First-principles data

When interstitial H near the interface of amorphous SiO2 on β-Ga2O3(010) (1.6 Å into the amorphous SiO2 from interface 2, bonded to 1 O at charge +1, bonded to 1 Ga at charge -1) is calculated with TASK (remark: one site in one model; a metastable level in HSE06; the H stays a proton, with its electrons on the stack's own atoms; its depth differs with its charge; the same calculation in HSE06 missed its lab check), the Fermi-level position of the 0/-1 charge-state crossover above the β-Ga₂O₃ VBM is 2.49 eV.